First-principles data

FeSb₂O₆ (1 0 0) surface (P4₂/mnm, #136), film thickness 4.7 Å; DFT-LDA (remark: doubtful); work function Φ 6.18 eV
Sn₃SiGe₂N₈ (Cm, #8); GW (G0W0 from PBEsol); calculated band gap E_g 1.86 eV
high-temperature hexagonal Al₂BaO₄, Cd_Al, 1 of 12 replaced; r²SCAN; net spin magnetization integrated over the cell 1 μ_B; largest local magnetic moment (spin contribution) 0.174 μ_B
AlGa₂P₃ (P3m1, #156), Zn_Al (site 1 of 2), 1 of 8 replaced; PET-OMat-S (machine-learned potential); energy of substitution 1.07 eV
VTi₂O₆ (P4₂/mnm, #136), Ti_V (q = 0), supercell size: 36 atoms, reference: pure elements; HSE (remark: doubtful: it includes the strain energy of another functional's geometry); defect formation energy -1.99 eV
Mo₃Ta₅ (P4/mmm, #123); MACE-MPA-0 (machine-learned potential); wavenumber of the lowest-lying optical phonon at the Brillouin zone centre (negative if imaginary) 47.53 cm-1
D022 Al₃Nb, La_Nb, 1 of 9 replaced; HSE12s; density of states within about 0.4 eV of the Fermi energy 0.179 states/eV per atom
SnZrCa₂N₄ (P2/m, #10), Sc_Ca (site 2 of 2), 1 of 8 replaced; HSE; calculated largest energy gap near the Fermi level 1.968 eV; calculated HOMO-LUMO gap 0.000 eV
Sn₂OFBr (1 1 0) surface (Cmme, #67), film thickness 10.3 Å; GGA-PBEsol; ionization potential 5.31 eV
CoCaLiH₆ (F4̄3m, #216); GGA-PBEsol; compression modulus 50 GPa
Rh₂FeTi₃ (P4/mmm, #123); DFT-LDA (remark: doubtful: it includes the strain energy of another functional's geometry); heat of formation -0.67 eV atom⁻¹
RhSrAs (112̄0) surface (P6₃/mmc, #194), film thickness 6.2 Å; HSE; calculated band gap E_g 0.00 eV
MoI3 (Pmmn), Br substituting for I (site 2 of 4), 1 in 24; RS-DDH; calculated largest energy gap near the Fermi level 2.400 eV; calculated HOMO-LUMO gap 2.400 eV; net spin magnetization integrated over the cell 0.000 μ_B; largest local magnetic moment (spin contribution) 2.235 μ_B
Cu5Zn2Al, (100) film, about 7 Å thick ({110} on the underlying tetragonal axes), with In for the outermost Al; HSE; work function Φ 4.30 eV
Bi5SbS4Te5 (Cm); DFT-LDA; calculated band gap E_g 0.60 eV
Zn₃Pt₄ScSr₂ (C222, #21), Al_Zn (5-fold site), 1 of 9 replaced; r²SCAN; energy of substitution -0.91 eV
BaSe2Mo2O11 (Cmc21); HSE06@PBE; calculated largest energy gap near the Fermi level 4.252 eV; calculated HOMO-LUMO gap 4.252 eV
quartz-type GeO₂ (101̄1) surface, film thickness 6.9 Å; rigid-ion Morse (force field); specific surface energy 1.64 J/m^2
PtCaGeSi₂ (1 0 0) surface (I4mm, #107), film thickness 8.5 Å; MGGAC; work function Φ 4.38 eV
Cu₃YMg₃ (0001) surface (P6₃/m, #176), film thickness 10.9 Å; r²SCAN+SOC; work function Φ 3.75 eV
V₃TeSe (Cmcm, #63); r²SCAN+D3(BJ) (remark: doubtful); formation energy referenced to the I4/mmm phases of V₃Te₂ and V₃Se₂ 6.632 meV per atom
Nb₇BaO₉ (P4/mmm, #123); GGA-PBEsol; density of states within about 0.4 eV of the Fermi energy 0.273 states/eV per atom
ZrB2 (P-3m1), Sc substituting for Zr, 1 in 18; GGA-PBEsol; density of states within about 0.4 eV of the Fermi energy 0.078 states/eV per atom
NiOsAl4B4 (P4/m); PET-OMat-S (machine-learned potential); arithmetic mean of the Voigt and Reuss shear moduli 119.0 GPa; VRH-averaged elastic modulus E 298.8 GPa; frequency of the highest optical mode at Γ in the computed cell 817.0 cm-1; formation energy referenced to the P4/mbm phases of NiAl₂B₂ and OsAl₂B₂ 2.464 meV per atom; VRH Poisson's ratio 0.255; longitudinal wave speed c_L in a polycrystal 7.448 km/s